Calculated properties

With r²SCAN on HSE06 geometries, we obtain for the Sn-N pair (Sn_Hf–N_O) in monoclinic HfO2 in P2_1/c, #14 (charge +2, spin 1/2, on the O site with 3 Hf at a mean 2.08 Å, about C1 symmetry, nucleus: Hf with 7 O at 2.05 to 2.26 Å, 3.06 Å from the atom with the most spin) a net spin on the atom (in its Voronoi cell) of 0.006 electrons.
With HSE06, we obtain for a substitutional Ag impurity at the Si site in 3C-SiC in F-43m, #216 (3C polytype, charge -1, spin 1, about C3v symmetry, nucleus: Si with 4 C at 1.81 to 1.90 Å, 3.8 Å from the atom with the most spin, mean of 3 alike) a net spin on the atom (in its Voronoi cell) of 0.007 electrons, a net s spin on the atom (in its PAW sphere) of 0.001 electrons, a net p spin on the atom (in its PAW sphere) of 0.002 electrons and a net d spin on the atom (in its PAW sphere) of 0.002 electrons.